Computed values

| Crystal | Space group | Theory | Result |
|---|---|---|---|
| C11H9ClCuN9 | P21/m | r2SCAN+rVV10 | n(H 1s) per atom summed over filled states 0.6; H 1s-band center vs. VBM (occupied states) -6.28 eV; n(Cl 3p) per atom summed over filled states 5.6; Cl 3p-band center vs. VBM (occupied states) -3.05 eV |
| rhombohedral NbSSe3Tl3 | R3m, no. 160 | r2SCAN+rVV10 | n(S 3p) per atom summed over filled states 4.5; S 3p-band center vs. VBM (occupied states) -2.09 eV |
| rhombohedral AgBiO6Y2 | R3, no. 146 | DFT (r2SCAN) | n(Ag 4d) per atom summed over filled states 9.9; Ag 4d-band center vs. VBM (occupied states) -1.49 eV; n(Y 4d) per atom summed over filled states 1.1; Y 4d-band center vs. VBM (occupied states) -3.09 eV; n(Bi 6s) per atom summed over filled states 1.0; Bi 6s-band center vs. VBM (occupied states) -9.17 eV |
| Zn3In2Ga4 | Fmmm | DFT (r2SCAN) | n(Zn 3d) per atom summed over filled states 10; centroid of the occupied Zn 3d PDOS (EF = 0) -7.82 eV; n(In 5s) per atom summed over filled states 1.3; centroid of the occupied In 5s PDOS (EF = 0) -4.87 eV; n(In 5p) per atom summed over filled states 2.0; centroid of the occupied In 5p PDOS (EF = 0) -3.89 eV |